Relaxed structures from a DFT study of these cases:
- the reaction Sn(NH3)* + NH3(g) → Sn(NH3)2* at a top Sn atom (originally bonded to 6 F) on SnF4(001)
- the reaction Sn(NH3)2* + 4 F* → Sn vacancy + SnF4(NH3)2(g) at a top Sn atom (originally bonded to 6 F) on SnF4(001)
- the reaction Sn* + 4 F* → Sn vacancy + SnF4(g) at a top Sn atom (originally bonded to 6 F) on SnF4(001)
- the reaction Sn* + 4 F* + 2 NH3(g) → Sn vacancy + SnF4(NH3)2(g) at a top Sn atom (originally bonded to 6 F) on SnF4(001)
- the etch reaction SnF4(s) + 2 NH3(g) → SnF4(NH3)2(g) of bulk SnF4 (I4/mmm)
- a top Sn atom (originally bonded to 6 F) carrying 1 NH3 on SnF4(001)
- a top Sn atom (originally bonded to 6 F) carrying 2 NH3 on SnF4(001)

They can include metastable forms and reference structures, such as a clean host or a free molecule. Learned potentials proposed many of the starting structures, and made any amorphous part.

A slab (120 F, 6 H, 2 N and 30 Sn atoms), relaxed in r2SCAN+rVV10 with the first 40 atoms held:
158
Lattice="12.8433 0 0 0.0001 12.8432 0 0 0 30" pbc="T T F"
F 6.421 -0.001 6
F 2.568 1.284 6
F 11.558 2.568 6
F 7.705 3.852 6
F 3.853 5.136 6
F 0 6.421 6
F 8.99 7.705 6
F 5.137 8.99 6
F 1.284 10.274 6
F 10.274 11.558 6
Sn 6.421 -0.001 7.871
F 4.495 0.642 7.851
F 10.916 0.641 7.852
Sn 2.568 1.284 7.872
F 0.641 1.926 7.852
F 7.064 1.926 7.851
Sn 11.558 2.568 7.872
F 3.21 3.21 7.852
F 9.632 3.211 7.852
Sn 7.705 3.852 7.872
F 5.779 4.495 7.852
F 12.201 4.494 7.852
Sn 3.852 5.137 7.872
F 1.926 5.779 7.852
F 8.348 5.779 7.852
Sn -0.001 6.421 7.871
F 4.495 7.063 7.851
F 10.916 7.063 7.852
Sn 8.99 7.705 7.872
F 0.642 8.347 7.852
F 7.063 8.348 7.852
Sn 5.137 8.989 7.872
F 3.21 9.632 7.852
F 9.633 9.632 7.852
Sn 1.284 10.274 7.872
F 5.779 10.916 7.852
F 12.201 10.916 7.852
Sn 10.274 11.558 7.872
F 1.927 12.2 7.852
F 8.348 12.2 7.852
F 6.423 0.008 9.759
F 2.583 1.286 9.763
F 8.975 1.308 9.751
F 5.156 2.581 9.764
F 11.538 2.565 9.761
F 7.698 3.837 9.762
F 1.275 3.858 9.829
F 3.867 5.131 9.762
F 10.258 5.129 9.843
F 12.839 6.42 9.761
F 2.581 7.7 9.84
F 8.985 7.701 9.761
F 5.146 8.999 9.761
F 11.552 9 9.845
F 1.292 10.272 9.761
F 7.723 10.257 9.802
F 3.845 11.558 9.77
F 10.262 11.568 9.762
F 0.017 12.832 9.828
F 6.423 6.414 9.869
Sn 9.012 1.294 11.636
Sn 5.121 2.587 11.65
Sn 0.005 -0.001 11.72
F 4.544 0.633 11.675
F 10.915 0.634 11.662
F 0.605 1.937 11.689
F 7.043 1.879 11.747
F 3.214 3.235 11.668
F 9.583 3.22 11.738
Sn 1.273 3.853 11.721
F 12.188 4.479 11.714
Sn 10.274 5.147 11.733
F 1.941 5.773 11.721
F 4.503 7.073 11.733
F 10.902 7.072 11.711
Sn 2.572 7.7 11.732
F 0.651 8.345 11.706
F 7.066 8.356 11.735
Sn 11.569 8.99 11.737
F 3.247 9.625 11.707
F 9.633 9.627 11.742
Sn 7.72 10.265 11.692
F 12.194 10.919 11.72
F 5.802 10.969 11.676
Sn 3.847 11.55 11.658
F 1.936 12.196 11.705
F 8.305 12.224 11.672
F 5.823 4.47 11.751
F 8.333 5.744 11.753
Sn 6.423 6.426 11.761
F 8.995 1.163 13.524
F 5.054 2.488 13.545
F 3.978 11.608 13.542
F 2.464 1.327 13.597
F 1.295 3.852 13.602
F 10.267 5.133 13.611
F 6.424 6.427 13.64
F 2.595 7.725 13.614
F 11.582 8.956 13.618
F 7.638 10.405 13.572
F 12.809 12.836 13.599
F 11.471 2.533 13.749
F 3.953 5.148 13.739
F 0.011 6.394 13.679
F 1.34 10.271 13.656
F 8.935 7.672 13.763
F 5.236 9.088 13.814
F 10.224 11.482 13.783
H 7.462 0.317 14.035
H 5.964 1.079 14.122
F 7.527 3.417 14.089
H 6.038 12.257 14.117
N 6.514 0.265 14.409
F 4.301 0.506 15.529
Sn 2.533 1.315 15.501
F 1.984 5.805 15.548
F 12.212 10.846 15.55
F 10.868 0.579 15.631
F 0.606 1.916 15.595
Sn 11.488 2.534 15.647
F 3.224 3.241 15.574
F 12.331 4.419 15.628
Sn 3.928 5.177 15.635
F 8.266 5.644 15.635
Sn 0.035 6.373 15.575
F 10.926 6.935 15.598
F 0.673 8.328 15.571
F 3.264 9.739 15.586
Sn 1.297 10.267 15.553
F 1.804 12.236 15.565
F 9.761 3.553 15.747
F 4.492 7.152 15.673
Sn 8.972 7.529 15.656
Sn 5.2 9.087 15.71
F 9.705 9.462 15.686
Sn 10.256 11.443 15.684
F 5.863 4.674 15.785
F 7.085 8.339 15.759
F 8.314 11.847 15.792
F 5.849 10.982 15.937
Sn 7.665 3.593 15.975
F 8.266 1.605 16.091
Sn 6.66 0.247 16.512
F 6.039 2.236 16.517
F 2.588 1.302 17.411
F 0.066 6.425 17.447
F 1.356 10.275 17.43
F 11.584 2.465 17.517
F 3.775 5.156 17.504
F 9.026 7.525 17.529
F 10.481 11.43 17.544
F 5.033 9.059 17.59
F 7.822 3.962 17.804
H 4.236 0.472 17.86
H 4.78 11.753 17.928
N 5.069 12.729 17.969
F 7.659 12.818 18.114
H 5.493 0.043 18.881

A molecule (4 F, 6 H, 2 N and 1 Sn atoms), relaxed in r2SCAN+rVV10:
13
pbc="F F F"
Sn 0.002 0.001 -0.002
F 1.379 0.501 -1.28
F -1.375 -0.498 1.277
F -0.152 1.858 0.555
F 0.158 -1.855 -0.558
N -1.562 0.322 -1.548
H -1.334 1.131 -2.116
H -2.458 0.469 -1.097
H -1.616 -0.5 -2.139
N 1.56 -0.323 1.548
H 1.315 -1.118 2.128
H 1.628 0.507 2.128
H 2.455 -0.494 1.103

A molecule (4 F, 6 H, 2 N and 1 Sn atoms), relaxed in r2SCAN+rVV10:
13
pbc="F F F"
Sn -0.843 -0.009 0.313
F -0.877 1.427 -1.004
F -2.384 -0.991 -0.302
F -1.624 0.949 1.792
F 0.017 -1.435 1.324
N 0.154 -1.105 -1.417
H 0.49 -0.492 -2.15
H -0.628 -1.642 -1.78
H 0.879 -1.75 -1.127
N 1.023 1.116 0.979
H 1.37 1.774 0.292
H 1.767 0.516 1.311
H 0.656 1.64 1.769
